Computed values

Within rev-vdW-DF2, the band of the bend of SiH bonded to three Si (4 modes per cell) at the reacting site before the step PH3(g) → PH2* + H* (at two bonded surface atoms (bare Si and bare Si)) on otherwise H-terminated Si(110) (in-plane cell area of 1.3 nm²) is found to have a mean harmonic wavenumber weighted by IR intensity of 603 cm-1. A carbon-for-oxygen substitution paired with a tungsten-for-hafnium substitution in m-HfO₂ (charge -2, at a 4-fold site of O, C1 symmetry, local vibrational mode: the only one) was studied in HSE06 at r2SCAN's lattice (remark: its lab check passed, but had no case like this; may lie within the host's longitudinal optical band), where its wave number within the harmonic approximation equals 865 cm-1. Within rev-vdW-DF2, the band of the bend of OH bonded to Hf and Zr (the higher in wavenumber of 2 such; one mode per cell) at the reacting site after the step Hf-O-H* + ZrCl4 → Hf-O-ZrCl3* + HCl (earlier: HfCl4 binds at O-H and loses Cl as HCl, then H2O replaces the grafted group's Cl with OH, releasing HCl (three times)) on low-cristobalite SiO₂(101) (single-silanol coverage: 4.9 nm⁻²) (in-plane cell area of 1.6 nm²) (remark: such values missed their lab check in r2SCAN+rVV10; the product may have lower forms) is found to have a wave number (harmonic) of 759 cm-1. The band of the rock of CH3 bonded to Si (the higher in wavenumber of 2 such; 3 modes per cell) at the reacting site after the step O-H* + SiMe3(NMe2) → O-SiMe3* + HNMe2 on amorphous Al₂O₃ slab bearing 7.2 OH per square nanometer of surface (in-plane cell area of 1.1 nm²) was studied in DFT-PBEsol (remark: such values missed their lab check in r2SCAN+rVV10; one small patch, and a learned potential made the glass; the product may have lower forms), where its mean harmonic wavenumber weighted by IR intensity equals 822 cm-1.